Calculations on the Al–Ge pair (neutral atoms, isolated) (lowest electronic state found, relative to the separated-atom limit) with scalar-relativistic r2SCAN (remark: not checked against measurements) yield an interaction energy (0.5 Å apart) of 828.0 eV, an interaction energy (0.6 Å apart) of 484.8 eV, an interaction energy (0.7 Å apart) of 281.1 eV, an interaction energy (0.8 Å apart) of 165.6 eV, an interaction energy (0.9 Å apart) of 101.7 eV and an interaction energy (1 Å apart) of 65.34 eV.
With r2SCAN-D4/SMD//B3LYP-D4, we obtain for the aqueous cleavage of the Si-N bond of Si(NH2)F2-NH2 (a cluster model of silicon nitride) by HF2⁻ (3 further explicit waters, etchant at 1 mol/L, associative path) (remark: this method missed its lab check) a Gibbs energy of the reactant complex relative to the separated reactants (25 °C) of 25.2 kJ/mol, a Gibbs energy of the first transition state relative to the separated reactants (Si-F forms, 25 °C) of 35.5 kJ/mol, a Gibbs energy of the first intermediate relative to the separated reactants (adduct, 25 °C) of -10.6 kJ/mol, a Gibbs energy of the second transition state relative to the separated reactants (2 H transfers, 25 °C) of -10.8 kJ/mol, a Gibbs energy of the second intermediate relative to the separated reactants (adduct, 25 °C) of -44.0 kJ/mol and a Gibbs energy of the third transition state relative to the separated reactants (Si-F forms, 25 °C) of -13.5 kJ/mol.
Calculations on Fe<sub>Si</sub> in 3C-SiC [F-43m, No. 216] (charge state -1, 5 unpaired electrons, free-carrier scattering neglected, defect concentration 1 × 10²⁰ cm⁻³) with HSE06 (partly with r2SCAN force constants) + T-matrix and Boltzmann transport (remark: the same calculation in r2SCAN missed its lab check on dopants that give free carriers; leaves out scattering by the defect's spin or reorientation) yield a mean phonon-defect scattering rate from the mass change alone (2 THz) of 0.070 ns⁻¹, a mean phonon-defect scattering rate from the mass change alone (3 THz) of 0.42 ns⁻¹, a mean phonon-defect scattering rate from the mass change alone (4 THz) of 1.7 ns⁻¹, a mean phonon-defect scattering rate from the mass change alone (6 THz) of 21 ns⁻¹, a mean phonon-defect scattering rate from the mass change alone (8 THz) of 96 ns⁻¹ and a mean phonon-defect scattering rate from the mass change alone (12 THz) of 41 ns⁻¹.
With r2SCAN on r2SCAN+rVV10 geometries, we obtain for one Kr atom in OSG network (SiCOH) of composition Si<sub>30</sub>C<sub>10</sub>O<sub>55</sub>H<sub>30</sub> with a third as many CH3 groups as silicon atoms (deepest energy well in a single cell, centered 2.74 Å from the closest atom of the undisturbed matrix, with a closest contact of 3.02 Å between Kr and H) (remark: not checked against measurements; the glass is a bond-switching model) a solution energy (from the free gas, negative if bound) of -0.04 eV.